Calculated properties

Calculations on aluminum-site magnesium adjacent to aluminum-site zinc (Mg_{Al}–Zn_{Al}) in wurtzite AlN [#186] (charge +1, spin 3/2, about C1 symmetry, nucleus: Al with 4 N at 1.87 to 1.91 Å, 1.91 Å from the atom with the most spin, mean of 2 alike) with PBEsol on HSE06 geometries (remark: the ground state is unsure; the isotropic part lacks core polarization) yield an isotropic ²⁷Al hyperfine coupling a of -4.99 MHz and an axial ²⁷Al hyperfine coupling b (A∥ = a + 2b) of 0.23 MHz.